Computed values

compound, symmetry, system, theory, remark, γ_surf [J/m²]
(1-10)-oriented MgO48Pb15Sb8Tm8 surface, "P1, triclinic", -, DFT-r2SCAN, -, 0.83
(001)-oriented La17O36SbSc6 surface, "P1, triclinic", -, DFT-PBEsol, -, 0.87
Na2SnBi, Pbcm, (010) surface, r2SCAN+rVV10, -, 0.43
(101)-oriented Al2Ba3N4 surface, "Pnna, orthorhombic", -, DFT-r2SCAN, -, 0.88
(100)-oriented orthorhombic perovskite CaO3V surface, -, -, DFT-r2SCAN, -, 1.06
CuHg2InSe4, I-42m, (001) surface, DFT-r2SCAN, -, 0.22
(105)-oriented Au5CaSc4 surface, "P4/mmm, tetragonal", -, DFT-r2SCAN, -, 1.13
(0001)-oriented Al3Hf5N surface, "P6_3/mcm, hexagonal", -, DFT-r2SCAN, -, 2.11
(0001)-oriented Ag3Mg4Sn surface, "R-3m, rhombohedral", -, DFT-r2SCAN, perhaps lowered by a distortion, 0.70
(001)-oriented strontium metaplumbate surface, "P-1, triclinic", -, DFT-r2SCAN, -, 0.71
(110)-oriented Be32OSe31 surface, "P-43m, cubic", -, DFT-r2SCAN, -, 0.50
PbCu2O2, C2/c, (001) surface, DFT-r2SCAN, -, 0.68